Calculated properties

r2SCAN with HSE06 band edges run on columbite-type MgV2O6, fluorine substitutional on oxygen, site 8d at 0.1 0.4 0.05 (remark: further charges may be stable) finished: spectral width of the emission at T = 300 K (h⁺ capture, initial q = 0) = 0.59 eV